Crystal & Space group & System & Theory & Remark & Result \\
\hline
SrIr₂GaSn & Cmme, no. 67 & Sb on the Sn site (SbSn), site fraction 1/6 & HSE12 & - & electronic DOS in a window of about ±0.4 eV centered on the Fermi energy 0.319 states/eV per atom \\
BaO₄ & C2/c, no. 15 & - & r2SCAN & doubtful & minimum distance between any two atoms 1.298 Å \\
Pt₅Al & Cmmm, no. 65 & - & MEAM (force field) & - & arithmetic mean of the Voigt and Reuss shear moduli 71.24 GPa; E_VRH 197.0 GPa; polycrystalline Poisson's ratio ν (Hill average) 0.383; longitudinal wave speed cL in a polycrystal 4.457 km/s; transverse elastic wave velocity in the polycrystal 1.942 km/s; Debye temperature derived from elastic moduli 266.6 K \\
Y₃Ir (100) surface & Pnma, no. 62 & 3.6-Å-thick slab & HSE06 & - & electronic DOS in a window of about ±0.2 eV centered on the Fermi energy 1.009 states/eV per atom \\
BeGaSiN₃ & Cc, no. 9 & - & LDA & - & average volume per atom 9 Å^3/atom \\
Hg₂NbF₆ & P-31m, no. 162 & neutral Nb-on-Hg antisite (NbHg), 27-atom supercell, elemental reference states & HSE06 & doubtful: it includes the strain energy of another functional's geometry & E_form 3.0 eV \\
Mg₄ZnGa (110) surface & P4/mmm, no. 123 & 9.2-Å-thick slab & vdW-DF-C09 & - & calculated bandgap energy 0.0 eV \\
Ti₂Fe₃Pt₄ (001) surface & C2/m, no. 12 & 7.7-Å-thick slab & BEEF-vdW & - & electronic DOS in a window of about ±0.2 eV centered on the Fermi energy 0.942 states/eV per atom; electron spin polarization in an energy window around EF -34.83 %; maximum local spin moment 2.949 μ_B \\
VMo₄ & C2/m, no. 12 & - & rev-vdW-DF2 & - & electronic DOS in a window of about ±0.2 eV centered on the Fermi energy 0.542 states/eV per atom \\
tetragonal zircon BiVO₄ & - & Y on the Bi site (Y_Bi), site fraction 1/6 & PBEsol & - & substitution energy E_sub -6.4 eV \\
ZrFe₂Al & Immm, no. 71 & - & OFR2 & - & electronic DOS in a window of about ±0.4 eV centered on the Fermi energy 0.980 states/eV per atom; electron spin polarization in an energy window around EF -55.62 %; maximum local spin moment 0.513 μ_B \\
CdInSbSe (11-20) surface & R3m, no. 160 & 13.4-Å-thick slab & HSE06 & - & calculated lowest direct band-gap energy E_dir 1.339 eV \\